1. PtSeTe (P2₁/m, No. 11), neutral antisite platinum on the tellurium sublattice (Pt_Te), 24-atom cell: DFT-LDA DOS within ~0.4 eV of EF 0.320 states/eV per atom
2. MnRuP₄ (P2/m, No. 10): DFT (PBEsol) DOS within ~0.4 eV of EF 0.440 states/eV per atom, spin polarization near the Fermi level -42.46 %, largest local magnetic moment (spin contribution) 0.942 μ_B
3. HfMoSi4 (P4/mmm), neutral Mo vacancy, 24-atom cell: HSE06 hybrid DFT DOS within ~0.4 eV of EF 0.284 states/eV per atom
4. La₉Ru₄In₅ (I4/mmm, No. 139), neutral ruthenium self-interstitial (Ruᵢ), 36-atom cell: DFT (PBEsol) DOS within ~0.4 eV of EF 0.759 states/eV per atom
5. Sc3AlO (Pm-3m), neutral B interstitial, 40-atom cell: r2SCAN meta-GGA DOS within ~0.4 eV of EF 0.606 states/eV per atom
6. ScZrP2 (R-3m), neutral Zr vacancy, 52-atom cell: mBEEF DOS within ~0.4 eV of EF 0.286 states/eV per atom
7. SrPt4In (F-43m): r2SCAN meta-GGA DOS within ~0.4 eV of EF 0.374 states/eV per atom
8. Ba₂MgPd₄In₃ (C222, No. 21): BEEF-vdW DOS within ~0.4 eV of EF 0.534 states/eV per atom
9. MoNi₂Si₂ (P4/mbm, No. 127): r2SCAN meta-GGA DOS within ~0.4 eV of EF 0.211 states/eV per atom
10. CrHfCN (P3m1, No. 156), neutral antisite hafnium on the chromium sublattice (Hf_Cr) (site 1 of 3), 48-atom cell: r2SCAN meta-GGA DOS within ~0.4 eV of EF 0.179 states/eV per atom, spin polarization near the Fermi level 25.03 %, total magnetization of the cell 29.85 μ_B, largest local magnetic moment (spin contribution) 2.553 μ_B
11. Ba₃CaMg₄ (P4/mmm, No. 123): HSE06 hybrid DFT DOS within ~0.4 eV of EF 0.806 states/eV per atom
12. Zr₃GeSi (C2/m, No. 12): rev-vdW-DF2 DOS within ~0.4 eV of EF 0.721 states/eV per atom
13. Na₂LiAu₃ (P6₃/mmc, No. 194): GAM DOS within ~0.4 eV of EF 0.286 states/eV per atom
14. Y4SnPTe2 (P2/m), neutral Te vacancy (site 1 of 2), 32-atom cell: BEEF-vdW DOS within ~0.4 eV of EF 0.421 states/eV per atom
15. Hf₃C₂Sb (P6₃/mmc, No. 194): r2SCAN+D3(BJ)+SOC DOS within ~0.4 eV of EF 0.323 states/eV per atom
16. Ti₄RhCo (P4/mmm, No. 123), neutral antisite rhodium on the cobalt sublattice (Rh_Co), 24-atom cell: optPBE-vdW DOS within ~0.4 eV of EF 0.804 states/eV per atom
17. WCrCo2 (P4/mmm), Hf substituting for W, 1 in 8: r2SCAN+SOC DOS within ~0.4 eV of EF 0.841 states/eV per atom
18. Pt₆GaAl (P4/mmm, No. 123): DFT (PBEsol) DOS within ~0.4 eV of EF 0.569 states/eV per atom
19. Ni₃Al₃Ga (R3̄m, No. 166): BLYP DOS within ~0.4 eV of EF 0.429 states/eV per atom
20. VMnAl₂ (P4/mmm, No. 123), neutral antisite manganese on the vanadium sublattice (Mn_V), 32-atom cell: r2SCAN+rVV10 (remark: doubtful) DOS within ~0.4 eV of EF 0.512 states/eV per atom, spin polarization near the Fermi level -22.54 %, total magnetization of the cell 27.75 μ_B, largest local magnetic moment (spin contribution) 3.293 μ_B
21. W4MoO12 (I4/mmm), V substituting for W, 1 in 8: HISS (remark: doubtful: the cells may differ in a second way, such as a distortion that only some of them made, so their differences needn't come from the stated change) DOS within ~0.4 eV of EF 0.079 states/eV per atom, spin polarization near the Fermi level -0.92 %, total magnetization of the cell 6.704 μ_B, largest local magnetic moment (spin contribution) 1.613 μ_B
22. ZrTiN2 (I41/amd), neutral N vacancy, 32-atom cell: HSE06 hybrid DFT DOS within ~0.4 eV of EF 0.337 states/eV per atom
23. CrGeO₄ (I4₁md, No. 109): r2SCAN meta-GGA DOS within ~0.4 eV of EF 0.158 states/eV per atom, spin polarization near the Fermi level 99.09 %, largest local magnetic moment (spin contribution) 1.899 μ_B
24. 1T-ZrTe₂: LAK DOS within ~0.4 eV of EF 0.249 states/eV per atom
25. TiB₂ (P3̄m1, No. 164), substitutional manganese impurity at the titanium site (Mn_Ti), 1 in 18: r2SCAN meta-GGA DOS within ~0.4 eV of EF 0.146 states/eV per atom, spin polarization near the Fermi level 21.19 %, total magnetization of the cell 3.555 μ_B, largest local magnetic moment (spin contribution) 3.202 μ_B
26. Ta₅Ga₂C₃ (R3̄m, No. 166), substitutional chlorine impurity at the carbon site (Cl_C) (site 2 of 2), 11.1% Cl: r2SCAN+SOC DOS within ~0.4 eV of EF 0.378 states/eV per atom
27. SrAuP (Pmmm), Te substituting for P, 25% Te: DFT-LDA DOS within ~0.4 eV of EF 0.328 states/eV per atom
28. Hf6NiSe2 (P31m), neutral Ni interstitial, 27-atom cell: HSEsol DOS within ~0.4 eV of EF 0.492 states/eV per atom
29. HfTi6SiC4 (P-6m2): r2SCAN+SOC DOS within ~0.4 eV of EF 0.436 states/eV per atom
30. Sc₃Cu₇Zn₂ (C2/m, No. 12), neutral missing scandium atom (V_Sc) (16-fold site), 36-atom cell: HSE06 hybrid DFT DOS within ~0.4 eV of EF 0.495 states/eV per atom
31. Sr₂Fe₂OSe₂F₂ (I4/mmm, No. 139), neutral missing iron atom (V_Fe), 36-atom cell: r2SCAN meta-GGA DOS within ~0.4 eV of EF 0.191 states/eV per atom, spin polarization near the Fermi level -90.16 %, total magnetization of the cell 30 μ_B, largest local magnetic moment (spin contribution) 3.629 μ_B
32. TiMnAl2 (P4/mmm), neutral Ti vacancy, 32-atom cell: DFT (PBEsol) DOS within ~0.4 eV of EF 0.768 states/eV per atom, spin polarization near the Fermi level -15.73 %, largest local magnetic moment (spin contribution) 2.354 μ_B